Calculated properties

1. Mo(N(CH3)2)4* → Mo(CH3NCH2)(N(CH3)2)3* + H* over Mo(110) at 9.1 preadsorbed CO per nm², slab cell with a surface area of 1.75 nm²: harmonic transition-state theory on r2SCAN+rVV10//rev-vdW-DF2 (remark: the same calculation in rev-vdW-DF2 missed its lab check on clean surfaces' barriers; any barrier to entering the layer is left out; may be too fast, as any rise to the separated fragments isn't counted) log10 of the reactive uptake coefficient at 300 °C, excluding site blocking by the layer 0.0
2. conversion of surface-bound HCOOH to surface-bound CHOH and one O adatom on Ru(10-15) with acac preadsorbed at an areal density of 1.8 nm⁻², 1.69 nm² cell, acac: acetylacetonate: harmonic transition-state theory on optB88-vdW//rev-vdW-DF2 (remark: the same calculation in rev-vdW-DF2 missed its lab check on clean surfaces' barriers; the barrier may be far too high, as the path may not begin at the reactant's lowest pose; the barrier may be too low, as DFT didn't follow the whole path; any barrier to entering the layer is left out) log10 of the reactive uptake coefficient at 300 °C, excluding site blocking by the layer 0.0
3. N2H4* → 2 NH2* at an Ir(211) surface covered beforehand by 1.6 (EtCp) per square nanometre, slab cell with a surface area of 1.82 nm²: harmonic transition-state theory on r2SCAN+rVV10//rev-vdW-DF2 (remark: the same calculation in rev-vdW-DF2 missed its lab check on clean surfaces' barriers; any barrier to entering the layer is left out) log10 of the reactive uptake coefficient at 300 °C, excluding site blocking by the layer 0.0
4. reaction Rh(C2H4)2(acac)* → Rh(CH3C(O)CHC(CH2)O)(C2H4)2* + H* on Rh(211) precovered with 5.6 Al per nm², 1.78 nm² cell, acac: acetylacetonate: harmonic transition-state theory on RPBE//rev-vdW-DF2 (remark: may be too fast, as any rise to the separated fragments isn't counted) log10 of the reaction probability per gas-surface collision at 300 °C -9.8